DFT results

Q: What does r²SCAN+rVV10 give for C13H16N2O4 in P21?
A: The calculated Eg^dir is 3.22 eV.

Q: What does DFT (r2SCAN) give for MgPtIrO6 in P-31c?
A: The hole effective mass mh* in the (001) plane is 4.3 m₀ and the mh* (∥ c) is 3.5 m₀.

Q: What does DFT (r2SCAN) give for tetrahedrite Cu₁₂Sb₄S₁₃?
A: The ħω_p is 0.94 eV, the Fermi-surface rms average of vF is 1.03 ×10⁵ m/s, the figure of merit ρ0λ is 62.2 ×10⁻¹⁶ Ω m² and the transport spin polarization is -93 %.

Task: estimate the DFT (r2SCAN) result for Ag₃GeSe₂S₂ in C2.
Answer: interband ε2 at 3 eV 2.0 and interband ε2 at 5 eV 6.5

Q: What does r²SCAN+rVV10 give for CoRuSe₂ in P4̄m2?
A: The calculated energy band gap is 0.00 eV.

Q: What does r²SCAN+rVV10 give for CaC₂O₄N₄H₆ in P2₁/c?
A: The energy separation between the two highest valence bands is 0.06 eV.

Q: What does DFT (r2SCAN) give for AuSbO3 in C2/m?
A: The cell volume per atom is 15.5 A^3/atom.

Task: estimate the DFT (r2SCAN) result for Ba₃AgBiO₆ in R3̄c.
Answer: Bi 6p electron count per atom (filled states) 1.2, centroid of the occupied Bi 6p PDOS (E_VBM = 0) -3.89 eV, O 2p electron count per atom (filled states) 5.2 and centroid of the occupied O 2p PDOS (E_VBM = 0) -1.90 eV

Q: What does DFT (r2SCAN) give for Sc₃GaAl in Cmcm?
A: The magnetization M is 0.27 μ_B/atom.

Task: estimate the hybrid DFT (HSE06) result for CdNiIO₆ in P3̄1c.
Answer: calculated energy band gap 2.34 eV

Task: estimate the DFT (r2SCAN) result for Cs₂RbIrO₆ in Fm3̄m.
Answer: O 2p electron count per atom (filled states) 4.8 and centroid of the occupied O 2p PDOS (E_VBM = 0) -1.71 eV

Task: estimate the r²SCAN+rVV10 shifted to the HSE06 gap result for ordered MoTe₀.₅Se₁.₅ in P3m1.
Answer: calculated E_onset − Eg 0.60 eV, photon energy hν at the 10 per micron onset of direct absorption 1.86 eV, direct contribution to the absorption coefficient at 589 nm 22 per μm and η_max of an ideal 0.5 μm thick solar cell (direct transitions only) 18.6 %